First-principles data

## platinum nickel silicide (PtNiSi2) (P4mm), (110) face, 6.9 Å film
DFT (PBEsol) results
work function: 5.0 eV

## calcium magnesium chloride (Ca3MgCl8) (C2/m)
PBE+D3(BJ) results
effective mass of electrons: 0.65 m_e